Computed values

Task: estimate the PET-OMAD-S (machine-learned potential) result for a sheet of SnSe2 (on the lattice of SnS2) (remark: without LO-TO splitting).
Answer: ω$_{max}$(Γ) 271 cm^-1

Task: estimate the revPBE result for W$_3$Ge$_2$Si$_4$ (I4/mmm, No. 139) (+0.75% biaxial strain in the (001) plane).
Answer: mean density of states in a window of roughly ±0.2 eV centred on E$_F$ 0.131 states/eV per atom